{"formula": "Na2BaS2", "sg": "I4/mmm", "xc": "WC", "min. optical phonon freq. at Γ (imag. as negative) [cm^-1]": 42.26}
{"formula": "NaSbTe2", "sg": "P4mm", "xc": "DFT-HSE06", "electron effective mass m* [m0]": 0.08}
{"formula": "MnP-type palladium monosilicide", "case": "-3.6% biaxial (100) strain at constant perpendicular cell length", "xc": "DFT-PBEsol", "average DOS within approximately ±0.2 eV of the Fermi level [states/eV per atom]": 0.266, "strain-induced change in total energy [meV atom⁻¹]": 50.47, "mean biaxial stress (tension positive) [GPa]": -16.82}
{"formula": "monoclinic Pb2GeSiS8", "sg": "C2/m, monoclinic", "xc": "DFT-r2SCAN", "cell volume per atom [Å^3/atom]": 22.1}